First-principles data

We ran PBEsol ΔSCF on r²SCAN geometries on aluminum-site tin (Sn(Al)) in rhombohedral LaAlO3 (space group #167) (charge +1, atom: O with 1 Al at 1.87 Å, 1 Sn at 2.00 Å and 4 La at 2.51 to 3.02 Å, 2.0 Å from the defect) (remark: such values missed their lab check) and found that its O 1s XPS chemical shift relative to the defect-free host is 0.51 eV. We ran rev-vdW-DF2//r²SCAN+rVV10 on the ligand transfer F* + Hacac → acac* + HF, which hands acac to a top Zr atom (originally bonded to 5 F and 3 O) on fluorinated m-ZrO2(-111), F areal density 18.0 × 10¹⁴ cm⁻² (surface area of 1.33 nm² per cell) (remark: r2SCAN+rVV10 missed its lab check on barriers; other bonds change too; the barrier may be largely the molecule's release from another site; the starting site has a lower form; the surface is metastable, as it has a lower form) and found that its reverse activation barrier relative to the adsorbed products is 0.68 eV and its overall barrier including desorption (largest rise from any state to a later one) is 1.10 eV. We ran ωB97M-V without VV10//ωB97X-D3(BJ) on gaseous AlMe2(OSiMe3) (name: dimethyl(trimethylsiloxo)aluminium) (remark: not checked against measurements) and found that its static electronic polarizability (α_xx + α_yy + α_zz)/3 is 17.1 Å³. We ran PBEsol + Boltzmann transport with electron-phonon scattering on PdCd (space group P4/mmm) (remark: the same calculation in r2SCAN missed its lab check) and found that its ρ_a(295 K), phonon-limited is 4.13 micro-ohm cm, its electrical resistivity due to phonon scattering at 295 K, current along c is 2.08 micro-ohm cm, its phonon-limited electrical resistivity at 295 K from the direction-averaged conductivity is 3.10 micro-ohm cm and its carrier mean free path of the electrons at 295 K, as the ρλ product over the electron-phonon resistivity is 37.1 nm. When the first transition state in the aqueous cleavage of the Si-Si bond of SiH-Si at a corner of a ten-atom cage cut from silicon and capped with H, as on a (111) face (a cluster model of silicon) by F⁻ (3 further explicit waters, etchant at 1 mol/L, associative path; at this point: Si-F forms) is calculated with B3LYP-D4/C-PCM, the Si–Si distance to the leaving group is 2.396 angstrom, the imaginary frequency (absolute value) is 87 cm^-1, the bond-forming Si–F distance is 2.414 angstrom and the bond angle between the attacking and departing groups is 179 °. When an As dangling bond (backed by one As, one Ga and one In) with added Cl near the interface of Al2O3 on As-terminated In0.5Ga0.5As(001) (distance from interface 1 0.9 Å, within In0.5Ga0.5As, upper (001) face ending in As and adjoining Al2O3) is calculated with r2SCAN (remark: one site in one model; the site was built around H, so may be tight; a lower structure may be missing; the passivant doesn't stay bonded at the defect; the defect moves or rebonds away from this site; not checked against measurements), the passivation reaction energy relative to Cl2 molecules, with the Fermi level at In0.5Ga0.5As midgap (negative if exothermic) is -1.93 eV and the passivation reaction energy (negative if exothermic) from HCl, releasing 1/2 H2 (Fermi level at mid-gap of In0.5Ga0.5As) is -0.96 eV. We ran optB88-vdW//rev-vdW-DF2 on the reaction CH2C* → CHC* + H* on Si-terminated HfSi(210) (axes b < c < a) (remark: the same calculation in rev-vdW-DF2 missed its lab check) and found that its intrinsic activation energy of the surface step, from the adsorbed reactant is 1.12 eV. We ran r²SCAN+rVV10 on m-phase Hf0.5Zr0.5O2 with P21/c symmetry (in-plane cell vectors of the polar phase's (101) plane scaled by -1% biaxial strain, own orientation of lowest energy, one special quasi-random Hf16Zr16O64 cell) (remark: the monoclinic phase is strongly distorted) and found that its average QTAIM atomic charge of Hf is 2.73 e, its average QTAIM atomic charge of Zr is 2.69 e and its average QTAIM atomic charge of O is -1.36 e. We ran transition-state theory on ωB97M-V//r²SCAN+rVV10 on the reaction [C4H9O3P]H* + RuCp2 → [C4H9O3P]Ru(C5H5)* + CpH (RuCp2 = bis(cyclopentadienyl)ruthenium) at a full inhibitor layer of butylphosphonic acid (bound by BuPO3H2 + OH* → PC4H10O3* + H2O; 3.4 per nm²), less one molecule per cell, on amorphous SiO2 with 4.1 OH per 100 Å² of surface (1.45 nm² surface unit cell, gas-phase pressure of 10 Pa) (remark: not checked against measurements; one patch of a glass that a learned potential made; the slab has a lower form; with estimated vibrations) and found that its Arrhenius activation energy E_a with the adsorbed state as initial state, T = 250 °C is 2.36 eV, its base-10 logarithm of the unimolecular rate constant from the adsorbed state in s⁻¹ at 250 °C is -11.1, its log10 of the rate constant of the reverse reaction in s⁻¹ at 250 °C is 1.0, its Arrhenius activation energy for desorption of the gaseous product at 250 °C is 1.44 eV, its log10 of the desorption rate constant of the gaseous product in s⁻¹ at 250 °C is 4.1 and its log10 of the reactive sticking coefficient at 250 °C is -18.4. We ran RPBE on interstitial N at the coincidence interface of NiAl(110) with bcc Ta(110) (one solute atom per 0.70 nm², matched at 2:3 surface cells, rotated by 0°, Ta strained by 0.1% and 0.1%) (remark: the same calculation in r2SCAN missed its lab check; an idealized interface, with no sites tried inside the Ta; the conductor would break within itself first) and found that its change in Griffith work of interfacial separation per solute atom (Rice-Wang, negative if embrittling), solute on the tantalum fracture surface is -0.55 eV. When an O atom (bonded to 1 H at 0.97 Å, 1 Hf at 2.08 Å and 1 Zr at 2.20 Å; bonded to the added H; 3.2 Å into the orthorhombic Hf0.5Zr0.5O2 from the interface) at interstitial H (charge +1; 2.2 Å into the orthorhombic Hf0.5Zr0.5O2 from the interface) in a stack of orthorhombic Hf0.5Zr0.5O2(100)/amorphous SiO2 stack is calculated with r²SCAN ΔSCF on HSE06 geometries (remark: atoms' shifts narrowly missed their lab check; one small model of the interface; the alloy is an ordered stand-in), the defect-induced shift in the O 1s binding energy of the same atom is 2.05 eV. When the reaction AlH2(Cp)* → AlH2* + (Cp)* on Al-terminated θ-CuAl2(001) is calculated with harmonic transition-state theory on RPBE//rev-vdW-DF2, the log10 k_f(200 °C) in s⁻¹ is 5.6, the log10 k_f(300 °C) in s⁻¹ is 6.6, the log10 k_f(400 °C) in s⁻¹ is 7.2, the 300 °C reverse rate constant per site at unit coverages, log10(k/s⁻¹) is 7.2 and the log10 of the reactive uptake coefficient per gas-surface collision at T = 300 °C is -1.7. We ran DD-RSH-CAM on C on Al's site in zinc-blende AlP (space group F-43m) and found that its nearest-neighbour distance d_NN of C (neighbour: P), charge +1 is 2.00 angstrom, its Δr(C) from the lattice site, q = +1 is 0.01 angstrom, its nearest-neighbour distance d_NN of C (neighbour: P), charge 0 is 2.00 angstrom, its Δr(C) from the lattice site, q = 0 is 0.02 angstrom, its nearest-neighbour distance d_NN of C (neighbour: P), charge -1 is 2.04 angstrom and its Δr(C) from the lattice site, q = -1 is 0.01 angstrom. We ran r²SCAN + dilute-defect thermodynamics on the aluminum self-interstitial (Al(i)) in Mo3Al (space group #223) (Al-Mo dumbbell on the Mo site, approximately along ⟨011⟩) (remark: not checked against measurements) and found that its apparent defect formation energy at 300 °C, stoichiometric composition is 7.15 eV, its apparent defect formation energy at 300 °C, 0.2 at.% excess Al is 6.13 eV and its apparent defect formation energy at 300 °C, 0.2 at.% excess Mo is 8.17 eV. When hydrogen at an interstitial site near the junction of monoclinic-phase HfO2(001) and amorphous SiO2 (amorphous SiO2 layer, 1.5 Å away from interface 1, bonded to 1 oxygen when the charge is +1 and to 1 silicon when it is -1) is calculated with r2SCAN (remark: one site in one model; a metastable level in HSE06; the H stays a proton, with its electrons on the stack's own atoms; the same calculation in HSE06 missed its lab check), the height of the +1/0 charge-state transition level above the valence band maximum of monoclinic HfO2 is 4.40 eV and the height of the 0/-1 charge-state transition level above the valence band maximum of monoclinic HfO2 is 2.18 eV. We ran rev-vdW-DF2 on the F_Co defect 4.3 Å beneath the Co/Si-terminated (100) surface of CoSi (remark: this method missed its lab check on pure metals; the clean slab may be magnetic) and found that its substitution energy with F referenced to HF(g) − ½ H2(g) and Co to ferromagnetic bulk Co is 3.71 eV. We ran scalar-relativistic MP2 on the Cl–Cd pair (neutral atoms, isolated) (lowest-energy state found, zero impact parameter, as a function of c.m. collision energy) (remark: not checked against measurements) and found that its distance of closest approach at 1000 eV is 0.573 angstrom and its distance of closest approach at 3000 eV is 0.3887 angstrom. When antimony on a lattice site (Sb(Au)) in Au is calculated with PBEsol (remark: this method missed its lab check), the elastic dipole P, with P_ij = P δ_ij (positive for expansion of the host) is 7.8 eV. We ran a mean-field microkinetic model on RPBE//rev-vdW-DF2 (worse than guessing on published processes) on ruthenium thermal ALD on Ru(0001), metal precursor dicarbonyl(cyclopentadienyl)(ethyl)ruthenium(II), co-reactant HCHO (doses: 10 Pa for 2 s then 100 Pa for 10 s, with 5 s purges) (remark: this model missed its lab check; the model has no sink for the precursor's carbon, so any that stays limits growth; no growth of Ru, with solid C favoured; that may be false, as this functional puts deposition too far uphill) and found that its net number of Ru atoms deposited per unit area per cycle at 100 °C is 0.00 atoms/nm², its net number of Ru atoms deposited per unit area per cycle at 200 °C is 0.00 atoms/nm², its net number of Ru atoms deposited per unit area per cycle at 300 °C is 0.00 atoms/nm² and its net number of Ru atoms deposited per unit area per cycle at 400 °C is 0.00 atoms/nm². When an La atom dissolved interstitially in amorphous TiO2 (total charge +3, sample mean over the set of cells) is calculated with r²SCAN+rVV10 on r²SCAN geometries (remark: not checked against measurements; a learned potential made the glass; a lower path may be missing), the migration barrier over 10 Å from the lowest-energy site is 4.49 eV. When the gas-phase dissociative ionization e⁻ + AlCl3(NMe3) → AlCl2(NMe3)⁺ + Cl + 2 e⁻ is calculated with r²SCAN-D4//ωB97X-D3(BJ) (remark: not checked against measurements), the thermodynamic threshold (T = 0 K) is 11.19 eV. When HF2⁻-mediated Si–N bond scission in the SiCN model cluster Si(CH3)(NH2)2-NHSiH3 in water (1 M etchant, 3 more waters treated explicitly, associative channel, distinct from the lowest-lying path found) is calculated with LC-ωPBE-D3(BJ)/SMD//B3LYP-D4 (remark: this method missed its lab check; ωB97M-V's Si-N barriers are far below those from measured etch rates), the largest free energy barrier at 25 °C measured from the reactants or any preceding minimum is 74.1 kJ mol⁻¹. We ran r2SCAN on GaP (space group #216) (tensile loading in the [100] direction, uniaxial stress state) and found that its separation of the gallium–phosphorus neighbours most extended by the load at 0% applied tensile strain is 2.361 angstrom, its separation of the gallium–phosphorus neighbours most extended by the load at 1% applied tensile strain is 2.364 angstrom, its separation of the gallium–phosphorus neighbours most extended by the load at 2.5% applied tensile strain is 2.370 angstrom, its separation of the gallium–phosphorus neighbours most extended by the load at 5% applied tensile strain is 2.380 angstrom, its separation of the gallium–phosphorus neighbours most extended by the load at 7.5% applied tensile strain is 2.392 angstrom and its separation of the gallium–phosphorus neighbours most extended by the load at 10% applied tensile strain is 2.406 angstrom. When the etch step (*Si)SiHCl2 + HF(g) + H2O(g) → *SiH + H2O(g) + SiHCl2F(g) (HF breaking the last Si-Si back bond, with H2O as the proton's relay) on H/Si(111) at a coverage of one H on every top-layer Si atom (simulation cell of 1.15 nm²) is calculated with transition-state theory on HSE06-D3(BJ)//r²SCAN+rVV10 with a ωB97M-V cluster correction (remark: r2SCAN+rVV10 missed its lab check on barriers; a lower path may exist), the log10 of the rate constant in s⁻¹ for reaction from the adsorbed state at 25 °C is -24.8, the log10 of the rate constant in s⁻¹ for reaction from the adsorbed state at 250 °C is -9.7 and the log10 of the rate constant in s⁻¹ for reaction from the adsorbed state at 600 °C is -1.6. When iridium at an interstitial site (Ir(i)) in 4H-SiC (space group #186) (M_tot = 0 μ_B at q = +1, M_tot = 1 μ_B at q = 0) is calculated with DD-r²SCAN (remark: such values missed their lab check), the 0 K emission peak width (FWHM) for capture of a CBM electron by the +1 charge state is 0.29 eV and the PL band width W(0 K) for hole capture by the 0 state is 0.34 eV. When an O atom (neighbours Zn at 1.94 Å (which has 4 O), In at 2.07 Å (5 O), In at 2.11 Å (5 O); 2.54 Å from the defect) at interstitial H (charge -1; as H on metal; nearest metals Ga at 1.6 Å, In at 2.2 Å, Zn at 2.5 Å, In at 3.4 Å and Ga at 3.5 Å) in amorphous In-Ga-Zn oxide (In:Ga:Zn = 1:1:4) is calculated with r2SCAN (remark: such values missed their lab check; a learned potential made the glass; usually not the lowest form at this charge; includes a lasting rearrangement of the glass), the ¹⁷O quadrupolar coupling constant C_Q is 3.84 MHz and the quadrupolar asymmetry parameter η_Q is 0.59. We ran HSE06 ΔSCF on r²SCAN+rVV10 geometries on a Br atom (bonded to Al of the surface) of reacted SiBr4 (split into Br3HOSi (with OH from the slab, with no bond to the surface) and Br (on Al)) on a-Al2O3 functionalized with OH at 7.2 groups/nm² (0.90 nm⁻² coverage) (remark: not checked against measurements; one small patch, and a learned potential made the glass; the surface is metastable, as it has a lower form; other products may be lower) and found that its Br 3d5/2 core-level shift (CLS) from the line of Br bound to Si in gas-phase SiBr4 is -2.64 eV. When rhenium on a lattice site (Re(Ge)) in Ge (-1 charge state, 1 × 10²⁰ defects per cm³, excluding phonon scattering by free carriers) is calculated with PBEsol (partly with r²SCAN force constants) + T-matrix and Boltzmann transport (remark: the same calculation in r2SCAN missed its lab check on dopants that give free carriers; the host's gap nearly or wholly closes in this functional), the relative reduction in κ_ph (300 K) is 37 % and the 300 K thermal resistivity rise due to defects is 12 m K/kW. We ran HSE06-D3(BJ)//r²SCAN+rVV10 on the reaction Hf* + TMEDA(g) → Hf(TMEDA)* (TMEDA = tetramethylethylenediamine) at a top Hf atom (originally bonded to 4 O and 3 Cl) on chlorine-terminated m-HfO2(-111) with a Cl surface density of 9.2 nm⁻² (surface area of 1.31 nm² per cell) (remark: not checked against measurements; includes the strain of a crowded layer; may include a rearrangement of the surface) and found that its ΔE_rxn for the ligand-uptake step is -1.70 eV. We ran r²SCAN+rVV10//rev-vdW-DF2 on the reaction BBB* → B2* + B* on Ru/Si-terminated CsCl-type RuSi(110) (remark: not checked against measurements; the surface itself rearranges) and found that its reaction energy with each species adsorbed separately is 0.39 eV. When a free-standing (11-20) film of 10 cation layers cut from wurtzite (P63mc) GaN (with 4 H2O taken up on each face per 29 Å² cell) is calculated with r²SCAN+rVV10 (remark: not checked against measurements), the CN_eff (cation layer 1 from the surface, two-face average) is 3.9, the CN_eff (cation layer 2 from the surface, two-face average) is 4.0, the CN_eff (cation layer 3 from the surface, two-face average) is 4.0, the CN_eff (cation layer 4 from the surface, two-face average) is 4.0 and the CN_eff (cation layer 5 from the surface, two-face average) is 4.0. We ran r²SCAN + T-matrix and Boltzmann transport on silicon-site gallium (Ga(Si)) in zinc-blende Ge0.5Si0.5 (space group #216) (ordered model, q = -1, n_def = 1×10²⁰ cm⁻³, without phonon-carrier scattering) (remark: this method missed its lab check on dopants that give free carriers; the real, disordered material conducts heat much less well) and found that its mean phonon-defect scattering rate at 0.5 THz (force-constant perturbation only) is 0.0014 ns⁻¹, its mean phonon-defect scattering rate at 1 THz (force-constant perturbation only) is 0.022 ns⁻¹, its mean phonon-defect scattering rate at 1.5 THz (force-constant perturbation only) is 0.13 ns⁻¹, its mean phonon-defect scattering rate at 2 THz (force-constant perturbation only) is 0.64 ns⁻¹, its mean phonon-defect scattering rate at 3 THz (force-constant perturbation only) is 18 ns⁻¹ and its mean phonon-defect scattering rate at 4 THz (force-constant perturbation only) is 13 ns⁻¹.